{"formula": "CoPd2Al8", "sg": "C2/m", "xc": "r2SCAN", "g(EF) [per eV per atom]": 0.26}
{"formula": "Zr2InB2", "sg": "Cmmm", "xc": "r2SCAN", "C44 [GPa]": 96.6, "C55 [GPa]": 140, "C66 [GPa]": 101}
{"formula": "Y2Pt4Zn3", "sg": "Cmce", "xc": "r2SCAN", "Drude plasma energy ħΩ_p [eV]": 2.76, "root-mean-square Fermi velocity [×10⁵ m/s]": 3.88, "product of resistivity and mean free path [×10⁻¹⁶ Ω m²]": 27.3, "lowest plasma frequency ωp [eV]": 2.31, "ħω_p (max) [eV]": 2.98, "ρ0λ along the best axis [×10⁻¹⁶ Ω m²]": 23.6}
{"formula": "Ca2CuZn5", "sg": "Cmcm", "xc": "r2SCAN", "L*": 89, "CIE a*": 0.00, "CIELAB b*": 3, "chroma in the CIE L*a*b* colour space": 3}
{"formula": "La2Be2O5", "sg": "C2/c", "xc": "r2SCAN", "me* at 14° from [101] [m_e]": 1.4, "me* at 15° from [10−1] [m_e]": 2.5, "b-axis electron effective mass [m_e]": 4.8}
{"formula": "HfTi2V", "sg": "P4/mmm", "xc": "r2SCAN", "⟨μ_spin(V)⟩ including induced moments [Bohr magnetons]": 3.26}
{"formula": "KCdSeF", "sg": "P63mc", "xc": "r2SCAN+rVV10", "E_above_hull [meV atom⁻¹]": 39, "cohesive energy Ec [eV/atom]": 3.27, "mass density [g/cm^3]": 4.19}
{"formula": "C7H4N2O2Se", "sg": "P21", "xc": "HSE06", "calculated electronic band gap [eV]": 3.0}
{"formula": "TiV2Mo3B4", "sg": "Amm2", "xc": "r2SCAN", "magnitude of CQ(V) [MHz]": 0.122, "highest-frequency V NQR line [MHz]": 0.024}
{"formula": "TiTa2C3", "sg": "Immm", "xc": "r2SCAN", "unscreened plasma energy of the conduction electrons [eV]": 6.77, "lowest of the three principal unscreened plasma energies [eV]": 6.33, "position of the lowest plasmon resonance [eV]": 10.74, "localised surface plasmon Q factor (−ε1/ε2) for 633 nm light": 0.16, "opaque-surface solar absorptance α_sol [%]": 42, "luminous transmittance of a 10 nm thick film [%]": 49}
{"formula": "K2Cu(SO4)Cl2", "sg": "Pnma", "xc": "r2SCAN+U", "magnetization M [μB per atom]": 0.1}
{"formula": "Mn2AuC", "sg": "P63/mmc", "xc": "r2SCAN", "real part of the dielectric function at 633 nm": -5.2, "imaginary part of the dielectric function at 633 nm": 22}
{"formula": "monazite-type CaSO4", "xc": "r2SCAN", "hole effective mass at 4° from the normal to the ab plane [m_e]": 4.1, "effective hole mass parallel to b [m_e]": 5.8, "mh at 4° to [100] [m_e]": 19}
{"formula": "Ti2FeIrSb2", "sg": "R3m", "xc": "r2SCAN", "interband contribution to ε2 at 3 eV": 19, "interband contribution to ε2 at 5 eV": 9.8}
{"formula": "Sc2AlB6", "sg": "P6/mmm", "xc": "r2SCAN", "minimum B–B interatomic distance [Å]": 1.78, "first-neighbor distance r(Al–B) [Å]": 2.47, "first-neighbor distance r(Sc–B) [Å]": 2.48}
{"formula": "Ca3Au9Sn2", "sg": "Immm", "xc": "r2SCAN", "volume-specific absorption cross-section σ_abs/V of a small sphere in H₂O (400–700 nm) [μm²/μm³]": 25, "volume-specific absorption cross-section σ_abs/V of a small sphere in H₂O (700–1350 nm) [μm²/μm³]": 3.8}